spinel Y2CdSe4 in Fd-3m by HSE06@PBE -> calculated band gap 1.50 eV
orthorhombic Al4Co6TaTi in Pmm2 by DFT (r2SCAN) -> calculated band gap 0.00 eV